Calculated properties

HSE06-D3//r2SCAN+rVV10 predicts that Si(nPr)Cl3 adsorbed on amorphous SiO2 with 4.1 OH per nm² (molecular adsorption, coverage 0.69 nm⁻²) (remark: the same calculation in r2SCAN+rVV10 missed its lab check; one small patch, and a learned potential made the glass; the surface is metastable, as it has a lower form) has an adsorption energy (negative if bound) of -0.99 eV.